Calculated properties

transition-state theory with Eckart tunneling on ωB97M-V//ωB97X-D3(BJ) run on metathesis reaction IrCl(CO)3 + Al(C2H5)3 → Ir(C2H5)(CO)3 + Al(C2H5)2Cl in the gas phase (remark: not checked against measurements; overstated, as the saddle lies below the reactants) finished: log10 of the rate constant in cm³ molecule⁻¹ s⁻¹ (100 °C, high-pressure limit) = -11.3, log10 of the rate constant in cm³ molecule⁻¹ s⁻¹ (200 °C, high-pressure limit) = -12.5, log10 of the rate constant in cm³ molecule⁻¹ s⁻¹ (300 °C, high-pressure limit) = -13.2, log10 of the rate constant in cm³ molecule⁻¹ s⁻¹ (400 °C, high-pressure limit) = -13.6
transition-state theory with Eckart tunneling on PBE0-D3(BJ)//ωB97X-D3(BJ) run on metathesis reaction Si(CH2CH3)(CH3)3 + Zn(C2H5)2 → Si(CH2CH3)2(CH3)2 + Zn(C2H5)(CH3) in the gas phase (remark: not checked against measurements) finished: log10 of the rate constant in cm³ molecule⁻¹ s⁻¹ (100 °C, high-pressure limit) = -45.4, log10 of the rate constant in cm³ molecule⁻¹ s⁻¹ (200 °C, high-pressure limit) = -39.3, log10 of the rate constant in cm³ molecule⁻¹ s⁻¹ (300 °C, high-pressure limit) = -35.4, log10 of the rate constant in cm³ molecule⁻¹ s⁻¹ (400 °C, high-pressure limit) = -32.6
transition-state theory with Eckart tunneling on r²SCAN-D4//ωB97X-D3(BJ) run on metathesis reaction SiHCl3 + Ga(CH3)3 → SiCl3CH3 + GaH(CH3)2 in the gas phase (remark: not checked against measurements) finished: log10 of the rate constant in cm³ molecule⁻¹ s⁻¹ (100 °C, high-pressure limit) = -27.5, log10 of the rate constant in cm³ molecule⁻¹ s⁻¹ (200 °C, high-pressure limit) = -24.9, log10 of the rate constant in cm³ molecule⁻¹ s⁻¹ (300 °C, high-pressure limit) = -23.2, log10 of the rate constant in cm³ molecule⁻¹ s⁻¹ (400 °C, high-pressure limit) = -22.0
transition-state theory with Eckart tunneling on PBE0-D3(BJ)//ωB97X-D3(BJ) run on gas-phase proton-transfer reaction NbH2F3 + H2 → NbH3F2 + HF (remark: the same calculation in ωB97M-V missed its lab check on rates) finished: log10 of the rate constant in cm³ molecule⁻¹ s⁻¹ (100 °C, high-pressure limit) = -27.7, log10 of the rate constant in cm³ molecule⁻¹ s⁻¹ (200 °C, high-pressure limit) = -24.3, log10 of the rate constant in cm³ molecule⁻¹ s⁻¹ (300 °C, high-pressure limit) = -22.2, log10 of the rate constant in cm³ molecule⁻¹ s⁻¹ (400 °C, high-pressure limit) = -20.6